Simulation summary

Q: What does r²SCAN+rVV10 give for 4H-SiC(000-1), with one H on each top C atom, after replacing 12.2 H per nm² by I (0.98 nm² cell) (remark: a rebuilt layer, which a real surface needn't reach; on the hexagonally stacked one of this polytype's two terraces)?
A: The q_C from Bader analysis before modification, averaged over surface C that will bond to 1 added I is -2.89 e, the Q_Bader (mean, after modification) of surface C bonded to 1 added I is -2.12 e, the avg. C-Si back bond length, surface before modification, intact bonds, surface C with 1 added I is 1.884 Å and the mean C–Si back-bond length after modification, intact back bonds of surface C bonded to 1 added I is 1.912 Å.

Task: estimate the r²SCAN+rVV10 result for Ge(111):Cl with one Cl on every top-layer Ge atom, plus 1.6 adsorbed Cl per nm² (simulation cell with a 1.25 nm² cross-section parallel to the surface) (remark: a rebuilt layer, which a real surface needn't reach).
Answer: q_Ge from Bader analysis before modification, averaged over surface Ge that will bond to 1 added Cl -0.01 e, Q_Bader (mean, after modification) of surface Ge bonded to 1 added Cl 0.36 e, average backbond length to Ge before the modification for surface Ge bound to 1 of the added Cl (intact backbonds only) 2.450 Å and final mean length of surviving Ge–Ge back bonds at surface Ge coordinated by 1 added Cl 2.418 Å

Task: estimate the r²SCAN+rVV10 result for an initially clean α-Al2O3(0001) slab in which 7.3 oxygen atoms per nm² have each been exchanged for 2 F (simulation cell with a 1.37 nm² cross-section parallel to the surface) (remark: a rebuilt layer, which a real surface needn't reach).
Answer: q_Al from Bader analysis before modification, averaged over surface Al that will bond to 2 added F 2.58 e, Q_Bader (mean, after modification) of surface Al bonded to 2 added F 2.61 e, avg. Al-O back bond length, surface before modification, intact bonds, surface Al with 2 added F 1.834 Å and mean Al–O back-bond length after modification, intact back bonds of surface Al bonded to 2 added F 1.875 Å

Task: estimate the r²SCAN+rVV10 result for α-quartz SiO2(10-10) with 7.6 vicinal silanols per nm², after adsorbing 0.8 HF per nm² (1.31 nm² cell).
Answer: mean Bader charge of lifted surface O bonded to 1 H from the added atoms, before modification -1.46 e and mean Bader charge after the modification, lifted surface O bonded to 1 H of the added atoms -1.19 e

Q: What does r²SCAN+rVV10 give for initially bare α-MoO3(010), after adsorbing 10.8 HCl per nm² (1.29 nm² cell) (remark: a rebuilt layer, which a real surface needn't reach; the slab may be too thin)?
A: The mean Bader charge of lifted surface O bonded to 2 H from the added atoms, before modification is -0.79 e, the mean Bader charge after the modification, lifted surface O bonded to 2 H of the added atoms is -1.22 e, the average length of the intact O–Mo back bonds before surface modification (lifted surface O bonded to 2 added H) is 2.180 Å and the avg. O–Mo backbond length, post-modification (intact bonds only, raised surface O with 2 added H attached) is 2.093 Å.

Task: estimate the r²SCAN+rVV10 result for the clean GaAs(110) surface after uptake of 1.5 Br atoms/nm² (simulation cell with a 1.35 nm² cross-section parallel to the surface).
Answer: q_As from Bader analysis before modification, averaged over surface As that will bond to 1 added Br -0.63 e, Q_Bader (mean, after modification) of surface As bonded to 1 added Br -0.21 e, avg. As-Ga back bond length, surface before modification, intact bonds, surface As with 1 added Br 2.435 Å and mean As–Ga back-bond length after modification, intact back bonds of surface As bonded to 1 added Br 2.487 Å

Q: What does r²SCAN+rVV10 give for initially clean anatase TiO2(001) after adsorption of 7.0 HBr/nm² (simulation cell with a 1.28 nm² cross-section parallel to the surface) (remark: a rebuilt layer, which a real surface needn't reach; the starting surface has a lower form)?
A: The mean Bader charge of lifted surface O bonded to 2 H from the added atoms, before modification is -1.10 e, the mean Bader charge after the modification, lifted surface O bonded to 2 H of the added atoms is -1.24 e, the average length of the intact O–Ti back bonds before surface modification (lifted surface O bonded to 2 added H) is 2.194 Å and the avg. O–Ti backbond length, post-modification (intact bonds only, raised surface O with 2 added H attached) is 2.081 Å.

Q: What does r²SCAN+rVV10 give for hexagonal La2O3(0001) + 7.5 HF/nm² (adsorbed on the bare surface) (simulation cell with a 1.20 nm² cross-section parallel to the surface) (remark: a rebuilt layer, which a real surface needn't reach)?
A: The mean Bader charge of lifted surface O bonded to 1 H from the added atoms, before modification is -1.43 e, the mean Bader charge after the modification, lifted surface O bonded to 1 H of the added atoms is -1.32 e, the average length of the intact O–La back bonds before surface modification (lifted surface O bonded to 1 added H) is 2.720 Å and the avg. O–La backbond length, post-modification (intact bonds only, raised surface O with 1 added H attached) is 2.636 Å.

Task: estimate the r²SCAN+rVV10 result for a rearranged, otherwise clean β-Ga2O3(010) slab with HCl adsorbed at an areal density of 15.3 nm⁻² (simulation cell with a 1.37 nm² cross-section parallel to the surface) (remark: a rebuilt layer, which a real surface needn't reach).
Answer: mean Bader charge of lifted surface Ga bonded to 2 Cl from the added atoms, before modification 1.97 e and average length of the intact Ga–O back bonds before surface modification (lifted surface Ga bonded to 2 added Cl) 1.905 Å